amorphous InGaZnO$_4$ generated with a cooling rate of 270 K/ps, In atom (bonded to 5 O and 1 H; to 6 O without the defect; 1.83 Å from the defect) at interstitial H (charge -1; as H on metal; nearest metals Zn at 1.6 Å, In at 1.8 Å, Zn at 3.0 Å, Ga at 3.2 Å and In at 3.3 Å) / HSE06 on r2SCAN geometries (remark: such values missed their lab check, which had only other elements; a learned potential made the glass; usually not the lowest form at this charge; includes a lasting rearrangement of the glass) / indium-115 quadrupolar coupling C_Q 176 MHz